DFT results

## clean α-Al2O3(0001) surface, F atom (in F3S; bonded to S; F-S 1.56 Å; one of 2 alike) of reacted SF4 (split into F3S (on O) and F (on Al)), at a coverage of 0.73/nm²
r2SCAN ΔSCF on r2SCAN+rVV10 geometries results
remark: not checked against measurements; other products may be lower
initial-state contribution to the F 1s XPS shift relative to F bonded to S in the isolated SF4 molecule, averaged over 4 such atoms: 0.54 eV